Computed values

2H-LiNbS2 by r²SCAN, of the electrons alone => refractive index 3.403
MgIBr [P3m1, No. 156], temperature: 300, carriers: holes, doping: 19 by phonons at Γ and the response to a field (r²SCAN+rVV10) => εs (AMSET input) 6.7, polar phonon effective energy ħω_eff 34 meV
ZnB28N28 [P321, No. 150], gap: G0W0 by the Bethe-Salpeter equation (on r²SCAN's bands) => Eb^BSE (lowest singlet exciton) 1.222 eV, energy offset ΔE of the lowest optically bright exciton from the lowest singlet state 0.000 meV, energy of the first non-dark singlet exciton relative to the lowest singlet 0.000 meV, total oscillator strength of the lowest bright exciton 1.58 per nm³, oscillator strength of the first bright exciton along its strongest polarization direction 2.4 per nm³, ΔEST 1792.6 meV
Rb2SnI6 [Fm-3m] by HSE06 => calculated bandgap energy 0.69 eV
NaN3 [Cm, No. 8] by r2SCAN (remark: without LO-TO splitting) => ω_max(Γ) 2202 1/cm
Ba2PbWO6 [Fm-3m, No. 225] by HSE06 => calculated bandgap energy 2.66 eV
Sr3Au2Zn2P4 [P-3m1, No. 164] by r²SCAN+rVV10 => net magnetic moment μ 0.00 μB/atom
ThPtSi [P63mc] by PBEsol => ΔEf -1.17 eV per atom